gas-phase dissociation TaEtCl2⁺ (rearranged) → TaEtCl + Cl⁺ by ωB97M-V//ωB97X-D3(BJ) (remark: not checked against measurements; a ground state's spin is unsure) -> ΔE_diss(0 K) 10.99 eV